We ran r²SCAN on Nb$_2$O$_5$Sr$_2$ [P$\bar{1}$, No. 2] and found that its cell volume per atom is 15 Å³/atom.